Calculated properties

Q: What does r²SCAN+rVV10 give for a slab model of the antipolar orthorhombic Pbca Hf<sub>0.5</sub>Zr<sub>0.5</sub>O<sub>2</sub> (100) surface (free-standing, 6 cation layers) (indexed on a 10.0 × 5.2 × 5.1 Å cell, Hf and Zr in alternate planes, with 3 H2O taken up on each face per 27 Å² cell) (remark: not checked against measurements)?
A: The mean Bader charge of H2O bound to no cations (at the surface) is 0.00 e.